Calculated properties

Crystal & Space group & Functional & Remark & Maximum zone-center phonon frequency (no LO-TO splitting) [cm^-1] \\
\hline
Hg$_5$S$_2$Se$_2$Te & #160 & DFT-PBEsol & without LO-TO splitting & 256 \\
LaCo2Si & R-3m & HISS & without LO-TO splitting & 366 \\
CdTiWO$_6$ (cadmium titanium tungsten oxide) & #149 & DFT-r2SCAN & without LO-TO splitting & 801 \\
Co3Ag2Ni3 & P3m1 & DFT-PBEsol & without LO-TO splitting & 300 \\